H-covered Ge(001)-2×1, reaction SnCl4(g) + H* → SnCl3* + HCl(g) (exchange with a surface group; the two bonds swap partners) at a surface Ge atom, surface cell area 2.56 nm² by r2SCAN+rVV10 (remark: not checked against measurements) → adsorption energy before reaction (negative if bound) -0.45 eV, reaction energy (from the separated reactants to the separated products) -0.56 eV
low-cristobalite SiO2(101) carrying 4.9 single (Q³) SiOH groups per 100 Å², reaction O-Si(SiCl3)Cl2* + glycol → O-Si(SiCl3)Cl(OCH2CH2OH)* + HCl (co-reactant's ligand exchange; following O-H* + Si2Cl6 → O-Si(SiCl3)Cl2* + HCl; the grafted Si is bonded to one O of the surface; SiCl3 = trichlorosilyl), 1.63 nm² surface cell by r2SCAN+rVV10 (remark: not checked against measurements) → adsorption energy before reaction (negative if bound) -1.11 eV, reaction energy (from the separated reactants to the separated products) -0.42 eV, reaction energy (from the separated reactants to the separated products, at the best site found) -0.71 eV, reaction energy (from the separated reactants to the adsorbed products, before desorption) -0.93 eV, desorption energy of the gaseous product 0.51 eV